Computed values

GGA-PBEsol gives In2Ga3P2As3 [Imm2] (at 4 GPa) a volume per atom of 22.5 A^3/atom.
LDA predicts that Cd3BiNAs2 [P-6m2] (at 4.5 GPa) has a density of states N(E) averaged over approximately E_F ± 0.2 eV of 0.237 states/eV per atom.